C12H11Cl3CoN6 (space group P-1), under an applied pressure of 1 GPa; r²SCAN+D3(BJ); frequency of the lowest Γ-point optical mode (negative values denote imaginary frequencies) 19.33 cm-1
C6H2Br2N2O (space group P2_12_12_1), under an applied pressure of 2 GPa; rVV10; frequency of the lowest Γ-point optical mode (negative values denote imaginary frequencies) 22.75 cm-1
H11Na2O8P (space group Pmn2_1); rVV10; frequency of the lowest Γ-point optical mode (negative values denote imaginary frequencies) 55.21 cm-1
C10H16N2O2 (space group P-1), under an applied pressure of 1.5 GPa; r²SCAN+D3(BJ); frequency of the lowest Γ-point optical mode (negative values denote imaginary frequencies) 90.28 cm-1
BIr3Zr (space group Pm-3m); PET-OMat-S (machine-learned potential); frequency of the lowest Γ-point optical mode (negative values denote imaginary frequencies) 60.27 cm-1
Bi2MgSn (space group I-42d); PET-OMAD-S (machine-learned potential); frequency of the lowest Γ-point optical mode (negative values denote imaginary frequencies) 24.05 cm-1
Pd2PtTl (space group P4/mmm); GGA-PBEsol; frequency of the lowest Γ-point optical mode (negative values denote imaginary frequencies) 90.66 cm-1
Ga4Pt2Zn3 (space group C2/m); PET-OMat-S (machine-learned potential); frequency of the lowest Γ-point optical mode (negative values denote imaginary frequencies) -54.69 cm-1